- copper niobium oxide (Cu₃NbO₄) [I4̄2m]: HSE06 + SOC intrinsic charge-carrier density (n_i, 900 K) 7.6e+16 cm^-3
- calcium iridium germanide (CaIr₂Ge₂) [I4/mmm]: DFT-r2SCAN temperature coefficient of resistivity at room temperature 0.36 % per K, ρ(77 K) 2.6 μΩ·cm, ρ_wire (8 nm, 300 K, best of three axes) 25 μΩ·cm, current-weighted carrier mean free path ℓ (300 K) 13 nm, Drude relaxation time at room temperature 17 fs, electronic part of the thermal conductivity at room temperature derived from the electrical resistivity via the W–F law 47 W/mK
- barium zirconium oxide (Ba₄Zr₃O₁₀) [I4/mmm], at 300 K: DFT-r2SCAN lattice component of thermal conductivity (κ_l) 3.0 W/mK, lattice thermal conductivity κ_l in the absence of isotopic disorder 3.0 W/mK, lattice thermal conductivity at a grain size of 100 nm 2.6 W/mK, phonon thermal diffusivity D_ph 1.4 mm²/s, volumetric heat capacity at constant volume 2.23 MJ/(m³ K), heat-capacity-weighted anharmonic linewidth (% of frequency) 4.7
- indium bromide (InBr₂) [Pnna]: r²SCAN+rVV10 (remark: without LO-TO splitting) highest optical phonon frequency at Γ 239 1/cm
- SrYAgTe₂S [Cmcm], hole carriers: r²SCAN + SOC (remark: The undoped crystal's own electrons and holes change the coefficient by 10 μV/K or more up to 10¹⁸ per cm³ at 900 K, and the second set's often at heavier doping and lower temperature too. Those values hang on the gap, and on giving electrons and holes the same relaxation time. r2SCAN usually makes a gap too narrow. HSE06 gives these bands a gap of 1.39 eV) S at carrier concentration 1e+18 cm⁻³ and T = 300 K 435 uV/K, S at carrier concentration 1e+19 cm⁻³ and T = 300 K 252 uV/K, S at carrier concentration 1e+20 cm⁻³ and T = 300 K 123 uV/K, S at carrier concentration 1e+21 cm⁻³ and T = 300 K 25 uV/K
- Cs₃VO(CO₃)(O₂)₂ [Cm]: DFT-r2SCAN powder SHG coefficient 2.16 pm/V, largest nonlinear optical coefficient d with fundamental and second harmonic polarised in the same direction 4.80 pm/V, Miller's delta 0.475 pm/V
- lutetium niobium oxide (LuNbO₄) [P2/c], hole carriers: r²SCAN + SOC peak thermoelectric power factor per relaxation time at room temperature 9.8 ×10¹⁰ W/(m K² s), peak thermoelectric power factor per relaxation time at 600 K 24 ×10¹⁰ W/(m K² s), peak thermoelectric power factor per relaxation time at 900 K 30 ×10¹⁰ W/(m K² s)
- Zn₂SnSiAs₄ [I4̄]: r²SCAN + SOC (remark: The undoped crystal's own electrons and holes change the coefficient by 10 μV/K or more up to 10¹⁸ per cm³ at 900 K, and the second set's often at heavier doping and lower temperature too. Those values hang on the gap, and on giving electrons and holes the same relaxation time. r2SCAN usually makes a gap too narrow. HSE06 gives these bands a gap of 1.31 eV) thermoelectric power of the undoped crystal parallel to the a axis at 600 K -531 uV/K, thermoelectric power of the undoped crystal parallel to the a axis at 900 K -322 uV/K, intrinsic c-axis thermopower at 600 K -432 uV/K, intrinsic c-axis thermopower at 900 K -228 uV/K
- AsPO₅ [P2₁2₁2₁]: DFT-r2SCAN energy above hull (E_hull) 0.0 meV atom⁻¹, energy of cohesion 4.67 eV per atom, D_calc 3.92 g/cm3
- SrLaMgTaO6 [Pc]: DFT-r2SCAN root-mean-square displacement of Sr along one axis at 0 K 0.040 Å, root-mean-square displacement of La along one axis at 0 K 0.035 Å, root-mean-square displacement of Mg along one axis at 0 K 0.048 Å, root-mean-square displacement of Ta along one axis at 0 K 0.027 Å, root-mean-square displacement of O along one axis at 0 K 0.057 Å
- CaCoGe₂O₆ [C2/c]: r²SCAN+U and HSE06 ε(0) 9
- rubidium scandium fluoride (Rb₃ScF₆) [Fm3̄m]: DFT-r2SCAN (remark: has imaginary modes) frequency of the most unstable phonon mode -90 1/cm, upper limit of the phonon spectrum 557 1/cm, highest long-wavelength LO phonon frequency ω_LO 557 1/cm
- In₃PO₄ [P6₃]: DFT-r2SCAN ε(0) 20
- gallium titanium oxide (Ga₂Ti₂O₇) [P2₁/c]: DFT-r2SCAN ε(0) 11
- CaMg2Se3 [Immm], at 300 K: DFT-r2SCAN lattice component of thermal conductivity (κ_l) 3.1 W/mK, lattice thermal conductivity κ_l in the absence of isotopic disorder 3.1 W/mK, lattice thermal conductivity at a grain size of 100 nm 2.2 W/mK, phonon thermal diffusivity D_ph 1.8 mm²/s, volumetric heat capacity at constant volume 1.75 MJ/(m³ K), heat-capacity-weighted anharmonic linewidth (% of frequency) 4.9
- silver gold chloride (AgAuCl₄) [C2/c]: r²SCAN+rVV10 closest Au–Cl contact distance 2.31 Å, closest Ag–Cl contact distance 2.68 Å
- MgZrRh4Zn2 [P4/mmm]: DFT-r2SCAN ħω_max 39 meV
- Sr2MgBiSb [Cmc21], at 600 K: r²SCAN+rVV10 lattice component of thermal conductivity (κ_l) 0.92 W/mK, lattice thermal conductivity κ_l in the absence of isotopic disorder 0.92 W/mK, lattice thermal conductivity at a grain size of 100 nm 0.74 W/mK, phonon thermal diffusivity D_ph 0.77 mm²/s, volumetric heat capacity at constant volume 1.19 MJ/(m³ K), heat-capacity-weighted anharmonic linewidth (% of frequency) 3.7
- orthorhombic GeS₂ [Fdd2], hole carriers: HSE06 + SOC (remark: The holes are so heavy that they may hop rather than move in bands, which the calculation assumes) S at carrier concentration 1e+18 cm⁻³ and T = 300 K 763 uV/K, S at carrier concentration 1e+19 cm⁻³ and T = 300 K 564 uV/K, S at carrier concentration 1e+20 cm⁻³ and T = 300 K 368 uV/K, S at carrier concentration 1e+21 cm⁻³ and T = 300 K 180 uV/K
- CsSb₂F₇ [C2/c]: DFT-r2SCAN dω_max/dP -4.0 cm-1/GPa, Grueneisen coefficient of the highest-lying vibrational mode -0.08, minimum Grüneisen coefficient of vibrational modes with wavenumbers of at least 50 cm-1 -0.26, bulk modulus (K) 12 GPa
- manganese gallium oxide (Mn₃Ga₂O₈) [C2/m], at 600 K: r²SCAN+U κ_L along a 4.5 W/mK, lattice thermal conductivity along the b axis 7.7 W/mK, lattice thermal conductivity κ_l in the c direction 4.4 W/mK
- Ca5GeSe6 [C2/m]: DFT-HSE06 electronic dielectric constant 6.08, refractive index (RI) 2.47, Δn 0.006, normal-incidence reflectance below the band gap 0.179, electronic polarizability volume 45.6 Å³ per formula unit
- Cd2ZnTe3 [Cc]: r²SCAN+rVV10 and r²SCAN C44 14.7 GPa, C55 14.3 GPa, C66 18.8 GPa, C15 6.5 GPa, C25 -6.0 GPa, C35 0.2 GPa
- Na₂Dy₂B₂TeO₁₀ [P2₁/c], at 300 K: DFT-r2SCAN wavenumber below which modes carry 50% of the heat in a polycrystal with 100 nm grains 63 1/cm, wavenumber below which modes carry 90% of the heat in a polycrystal with 100 nm grains 205 1/cm